First-principles data

HfRuGe (space group Pnma), +1% biaxial strain in the (100) plane by AM05 => near-Fermi-level density of states (DOS, window half-width ≈ 0.4 eV) 0.430 states/eV per atom, strain energy Es 3.712 meV atom⁻¹, average in-plane stress (σxx + σyy)/2 (tensile > 0) 3.687 GPa
MgAgZn2Se4 (space group Fmm2) by LDA => near-Fermi-level density of states (DOS, window half-width ≈ 0.4 eV) 0.490 states/eV per atom